RPBE run on the Σ99 (771)[1-10] symmetric tilt grain boundary in fcc Cu, pulled along its normal at 0 K with the lateral lattice held, 66-site bicrystal 2.5 Å across at its narrowest with boundaries 12 Å apart, 450 eV cutoff, strain counted from the clean bicrystal's length, tension positive (remark: a lower structure of the boundary exists) finished: normal traction at 0% strain = 0.2 GPa, normal traction at 3% strain = 4.3 GPa, normal traction at 6% strain = 7.1 GPa